c-Si, B substitutional complexed with a Ga substitutional, net spin 0 μB at charge 0 and 1 μB at charge -1 by HSE06 + one-dimensional multiphonon theory (remark: the spin is unsure; from an extrapolated curve; near or past the s-wave limit, so it only shows fast capture; such values missed their lab check badly, and real capture can be far faster) -> direct MPE hole capture cross section at 300 K (initial charge -1) 1.5e-12 cm², direct MPE hole capture cross section at 150 K (initial charge -1) 3.6e-12 cm², direct MPE hole capture cross section at 450 K (initial charge -1) 8.6e-13 cm², Cp (300 K, direct multiphonon capture, defect charge q = -1 before capture) 2.3e-05 cm³/s, Ea(σp) near 300 K, q = -1 before capture -0.03 eV
α-GaN, Be-on-Ga substitution complexed with a Zn-on-Ga substitution, net spin 1 μB at charge +1 and 0 μB at charge 0 by r²SCAN + one-dimensional multiphonon theory with HSE06 coupling (remark: one charge is never the lowest (negative U); from an extrapolated curve; such values missed their lab check badly, and real capture can be far faster) -> direct MPE hole capture cross section at 300 K (initial charge 0) 2e-18 cm²
wurtzite AlN [P63mc], Ge on Al's site next to a vacancy of N, net spin 1 μB at charge +1 and 0 μB at charge 0 by r²SCAN + one-dimensional multiphonon theory with HSE06 coupling (remark: other routes probably dominate; such values missed their lab check badly, and real capture can be far faster) -> electron-capture cross section of the +1 charge state at 300 K, direct multiphonon process 3.4e-18 cm²
rutile (TiO₂), Fe-on-Ti substitution, net spin 3 μB at charge +1 and 4 μB at charge 0 by HSE06 + one-dimensional multiphonon theory (remark: one charge is never the lowest (negative U); the spin is unsure; a lower electronic state was found; depends on the cell's size; the host also self-traps holes; other routes probably dominate; such values missed their lab check badly, and real capture can be far faster) -> direct MPE hole capture cross section at 300 K (initial charge 0) 8.4e-19 cm², direct MPE hole capture cross section at 150 K (initial charge 0) 1.9e-19 cm², direct MPE hole capture cross section at 450 K (initial charge 0) 1.7e-18 cm², Cp (300 K, direct multiphonon capture, defect charge q = 0 before capture) 6e-12 cm³/s, Ea(σp) near 300 K, q = 0 before capture 0.05 eV
2H-MoS2 [P63/mmc], Re on Mo's site, net spin 0 μB at charge +1 and 1 μB at charge 0 by DD-r²SCAN + one-dimensional multiphonon theory with HSE06 coupling (remark: the carrier changes its orbital on the way; from an extrapolated curve; other routes probably dominate; near or past the s-wave limit, so it only shows fast capture; such values missed their lab check badly, and real capture can be far faster) -> electron-capture cross section of the +1 charge state at 300 K, direct multiphonon process 2.2e-14 cm²
cubic ZnSe, P-on-Se substitution, net spin 0 μB at charge +1 and 1 μB at charge 0 by HSE06 + one-dimensional multiphonon theory (remark: one vibration describes it poorly; from an extrapolated curve; such values missed their lab check badly, and real capture can be far faster) -> direct MPE hole capture cross section at 300 K (initial charge 0) 4.3e-20 cm², direct MPE hole capture cross section at 450 K (initial charge 0) 5.3e-18 cm², Cp (300 K, direct multiphonon capture, defect charge q = 0 before capture) 5.3e-13 cm³/s, Ea(σp) near 300 K, q = 0 before capture 0.38 eV
monoclinic HfO₂ [No. 14], Ca-on-Hf substitution complexed with a H interstitial defect, net spin 1 μB at charge 0 and 0 μB at charge -1 by HISS + one-dimensional multiphonon theory with HSE06 coupling (remark: one charge is never the lowest (negative U); the host also self-traps holes; from an extrapolated curve; near or past the s-wave limit, so it only shows fast capture; such values missed their lab check badly, and real capture can be far faster) -> direct MPE hole capture cross section at 300 K (initial charge -1) 9e-13 cm²
monoclinic Ga₂O₃, Pd-on-Ga substitution, on the Ga site with 6 O neighbours at a mean 2.00 Å, net spin 1 μB at charge 0 and 2 μB at charge -1 by DD-r²SCAN + one-dimensional multiphonon theory with HSE06 coupling (remark: the host also self-traps holes; from an extrapolated curve; other routes probably dominate; such values missed their lab check badly, and real capture can be far faster) -> direct MPE hole capture cross section at 300 K (initial charge -1) 7.7e-24 cm²
β-Si₃N₄, Al-on-Si substitution complexed with a H interstitial defect, net spin 1 μB at charge -1 and 0 μB at charge -2 by r²SCAN + one-dimensional multiphonon theory with HSE06 coupling (remark: one charge is never the lowest (negative U); it has rearranged away from the named sites; the pair isn't bound at some charges; one vibration describes it poorly; the carrier changes its orbital on the way; depends on where the coupling is taken; such values missed their lab check badly, and real capture can be far faster) -> electron-capture cross section of the -1 charge state at 300 K, direct multiphonon process 5.7e-19 cm²
wurtzite BeO [P63mc], vacancy of O, net spin 1 μB at charge -1 and 0 μB at charge -2 by HISS + one-dimensional multiphonon theory with HSE06 coupling (remark: one charge is never the lowest (negative U); such values missed their lab check badly, and real capture can be far faster) -> electron-capture cross section of the -1 charge state at 300 K, direct multiphonon process 6.6e-19 cm²
ZnGaInO₄ [No. 10], Li-on-Zn substitution complexed with a F interstitial defect, with its cations ordered, net spin 4 μB at charge +2 and 3 μB at charge +1 by HISS + one-dimensional multiphonon theory with HSE06 coupling (remark: the same atoms are lower as another defect; such values missed their lab check badly, and real capture can be far faster) -> direct MPE hole capture cross section at 300 K (initial charge +1) 1.2e-19 cm²
zircon-type ZrSiO₄, Al-on-Si substitution, net spin 1 μB at charge 0 and 0 μB at charge -1 by HSE06 + one-dimensional multiphonon theory (remark: the same atoms are lower as another defect; the carrier changes its orbital on the way; from an extrapolated curve; near or past the s-wave limit, so it only shows fast capture; such values missed their lab check badly, and real capture can be far faster) -> direct MPE hole capture cross section at 300 K (initial charge -1) 4.2e-13 cm², direct MPE hole capture cross section at 150 K (initial charge -1) 6.4e-13 cm², direct MPE hole capture cross section at 450 K (initial charge -1) 3.4e-13 cm², Cp (300 K, direct multiphonon capture, defect charge q = -1 before capture) 2.5e-06 cm³/s, Ea(σp) near 300 K, q = -1 before capture -0.01 eV